TiVSnS6, sheet by DFT (PBE) => vacuum work function 5.8 eV
SnPtS4, nanosheet, uniaxially strained by +3% along a shortest lattice vector by BLYP => effective mass of electrons 0.63 m0
Cs2GeCl3I3 (R3m) by DFT (PBE) => mean atomic volume 41 Å³ per atom
La2ZnZrO6 (Fm-3m) by DFT (PBEsol) => density 6.760 g/cc, average nearest-neighbour interatomic distance 2.170 angstrom, lattice constant a 8.048 angstrom, average distance from the Zr site to its 6 nearest neighbors 2.025 angstrom